* Y2CrN (R-3m): HSE12s C13 20.44 GPa, C33 113.5 GPa, C44 24.74 GPa, max. atomic spin moment ms 4.486 μB, Poisson's ratio (Hill) 0.245, polycrystalline longitudinal sound velocity 5.032 km/s
* ordered Mo0.5W1.5Ta (P4/mmm): PET-MAD-S 1.6 (machine-learned potential) bulk modulus K 196 GPa